First-principles data

At the DFT (PBEsol) level, a neutral Hf-on-Zr antisite in HfZrTi₂N₄ (Pmmm, no. 47) (32-site supercell, all Δμ = 0 relative to the elemental phases) shows an E_f of -0.05 eV.